First-principles data

Task: estimate the r²SCAN+rVV10 result for Fm-3m Cu(110) on P31c Si3N4(10-10) (remark: this method failed a lab check: work of separation).
Answer: work per unit area to separate the interface into two free surfaces 2.14 J m⁻²

Task: estimate the r²SCAN+rVV10 result for Fm-3m NdS(100) on Fm-3m Co2FeAl(100).
Answer: work per unit area to separate the interface into two free surfaces 1.38 J m⁻², shortest distance across the interface 3.01 angstrom and work function of NdS minus that of Co2FeAl -1.69 eV

Task: estimate the r²SCAN+rVV10 result for CuAl2(211)/TlInS2(0001) (remark: this method failed a lab check: work of separation).
Answer: work per unit area to separate the interface into two free surfaces 0.458 J m⁻²

Task: estimate the r²SCAN+rVV10 result for CdZnTe2(100) [zincblende (110)]/SrHBr(001).
Answer: work per unit area to separate the interface into two free surfaces 0.256 J m⁻², shortest distance across the interface 3.05 angstrom and interfacial dipole shift 0.000451 eV

Task: estimate the r²SCAN+rVV10 result for PdCoO2(0001)/Mn2Au(110).
Answer: work per unit area to separate the interface into two free surfaces 4.88 J m⁻², shortest distance across the interface 2.60 angstrom and work function of PdCoO2 minus that of Mn2Au -0.0479 eV

Q: What does r²SCAN+rVV10 give for NaF(100)/LiF(100)?
A: The work per unit area to separate the interface into two free surfaces is 0.269 J m⁻², the shortest distance across the interface is 2.03 angstrom and the interfacial dipole shift is -0.381 eV.

Q: What does r²SCAN+rVV10 give for MoSi2(110)/Pr2O2Te(103), fit 2 (remark: this method failed a lab check: work of separation)?
A: The work per unit area to separate the interface into two free surfaces is 1.35 J m⁻².

Q: What does r²SCAN+rVV10 give for P-3m1 MgBr2(0001) on I4/mmm Tb2O2Te(101)?
A: The work per unit area to separate the interface into two free surfaces is 0.306 J m⁻², the shortest distance across the interface is 3.19 angstrom and the interfacial dipole shift is -0.288 eV.

Task: estimate the r²SCAN+rVV10 result for PrMg(110)/Y4C5(100).
Answer: work per unit area to separate the interface into two free surfaces 1.38 J m⁻², shortest distance across the interface 2.45 angstrom and work function of PrMg minus that of Y4C5 0.00439 eV

Task: estimate the r²SCAN+rVV10 result for hexagonal Si3N4(0001)/GaP(111)A, fit 2.
Answer: work per unit area to separate the interface into two free surfaces 2.25 J m⁻², shortest distance across the interface 1.91 angstrom and interfacial dipole shift 1.53 eV

Q: What does r²SCAN+rVV10 give for I-42d CuAlSe2(110) on Fd-3m MgSc2S4(110)?
A: The work per unit area to separate the interface into two free surfaces is 0.620 J m⁻², the shortest distance across the interface is 2.30 angstrom and the interfacial dipole shift is 0.835 eV.

Task: estimate the r²SCAN+rVV10 result for C2/m TiO(001) on Pcca BiGaO3(001) (remark: this method failed a lab check: work of separation).
Answer: work per unit area to separate the interface into two free surfaces 2.73 J m⁻²

Task: estimate the r²SCAN+rVV10 result for Cu3Al(100)/LaVO4(011) (remark: this method failed a lab check: work of separation).
Answer: work per unit area to separate the interface into two free surfaces 0.708 J m⁻²

Q: What does r²SCAN+rVV10 give for I41/amd YSi2(103) on R-3m Bi(0001), fit 2?
A: The work per unit area to separate the interface into two free surfaces is 0.578 J m⁻², the shortest distance across the interface is 2.73 angstrom and the work function of YSi2 minus that of Bi is 0.164 eV.

Q: What does r²SCAN+rVV10 give for Bi2TeO6(010)/ZnO(11-20)?
A: The work per unit area to separate the interface into two free surfaces is 2.29 J m⁻², the shortest distance across the interface is 1.96 angstrom and the interfacial dipole shift is 0.599 eV.

Q: What does r²SCAN+rVV10 give for AlInN2(010) [wurtzite (10-10)]/ZnO(0001)B, fit 4?
A: The work per unit area to separate the interface into two free surfaces is 2.39 J m⁻², the shortest distance across the interface is 1.89 angstrom and the interfacial dipole shift is 0.351 eV.

Q: What does r²SCAN+rVV10 give for KErS2(0001)/CaF2(111)?
A: The work per unit area to separate the interface into two free surfaces is 0.237 J m⁻², the shortest distance across the interface is 2.88 angstrom and the interfacial dipole shift is -0.414 eV.

Q: What does r²SCAN+rVV10 give for AgInO2(01-12)/Si(110)?
A: The work per unit area to separate the interface into two free surfaces is 2.16 J m⁻², the shortest distance across the interface is 1.64 angstrom and the interfacial dipole shift is -0.388 eV.

Task: estimate the r²SCAN+rVV10 result for In2Si2O7(010)/AgGaSe2(110), fit 2.
Answer: work per unit area to separate the interface into two free surfaces 1.09 J m⁻², shortest distance across the interface 1.82 angstrom and interfacial dipole shift -0.793 eV

Q: What does r²SCAN+rVV10 give for Mo3Ga(100)/TiSi(110), fit 2?
A: The work per unit area to separate the interface into two free surfaces is 4.25 J m⁻², the shortest distance across the interface is 2.39 angstrom and the work function of Mo3Ga minus that of TiSi is -0.191 eV.

Task: estimate the r²SCAN+rVV10 result for IrO2(100)/Ni3Se2(10-11).
Answer: work per unit area to separate the interface into two free surfaces 1.34 J m⁻², shortest distance across the interface 1.86 angstrom and work function of IrO2 minus that of Ni3Se2 1.65 eV

Q: What does r²SCAN+rVV10 give for Fe3Si(110)/TaIr3(100), fit 3?
A: The work per unit area to separate the interface into two free surfaces is 5.11 J m⁻², the shortest distance across the interface is 2.36 angstrom and the work function of Fe3Si minus that of TaIr3 is -0.184 eV.

Task: estimate the r²SCAN+rVV10 result for In(001)/Nb2B3(111), fit 2.
Answer: work per unit area to separate the interface into two free surfaces 2.09 J m⁻², shortest distance across the interface 2.39 angstrom and work function of In minus that of Nb2B3 -0.184 eV

Task: estimate the r²SCAN+rVV10 result for Im-3m Na(100) on Pm-3m HfIr3(100).
Answer: work per unit area to separate the interface into two free surfaces 1.79 J m⁻², shortest distance across the interface 2.80 angstrom and work function of Na minus that of HfIr3 -2.50 eV

Task: estimate the r²SCAN+rVV10 result for Ta5Si3(101)/Rb2Se(111) (remark: this method failed a lab check: work of separation).
Answer: work per unit area to separate the interface into two free surfaces 0.956 J m⁻²

Q: What does r²SCAN+rVV10 give for TaB(010)/CaO(100), fit 2 (remark: this method failed a lab check: work of separation)?
A: The work per unit area to separate the interface into two free surfaces is 0.977 J m⁻².

Task: estimate the r²SCAN+rVV10 result for C2/c LaNbO4(010) on P63mc ZnO(11-20).
Answer: work per unit area to separate the interface into two free surfaces 1.71 J m⁻², shortest distance across the interface 1.95 angstrom and interfacial dipole shift -0.0777 eV

Q: What does r²SCAN+rVV10 give for hexagonal MoTe2(0001)/BaTiF6(11-20)?
A: The work per unit area to separate the interface into two free surfaces is 0.213 J m⁻², the shortest distance across the interface is 3.14 angstrom and the interfacial dipole shift is -0.0320 eV.

Task: estimate the r²SCAN+rVV10 result for Cr2O3(10-11)/Fe2O3(10-11), fit 3.
Answer: work per unit area to separate the interface into two free surfaces 4.27 J m⁻², shortest distance across the interface 1.95 angstrom and interfacial dipole shift -0.394 eV

Q: What does r²SCAN+rVV10 give for R-3m Bi(0001) on P4/nmm CuMnAs(001)?
A: The work per unit area to separate the interface into two free surfaces is 1.33 J m⁻², the shortest distance across the interface is 2.59 angstrom and the work function of Bi minus that of CuMnAs is -0.674 eV.

Q: What does r²SCAN+rVV10 give for Co2Si(101)/MgMoO4(110) (remark: this method failed a lab check: work of separation)?
A: The work per unit area to separate the interface into two free surfaces is 1.16 J m⁻².

Q: What does r²SCAN+rVV10 give for SrP(10-10)/Lu2O3(110)?
A: The work per unit area to separate the interface into two free surfaces is 1.36 J m⁻², the shortest distance across the interface is 2.42 angstrom and the interfacial dipole shift is 0.572 eV.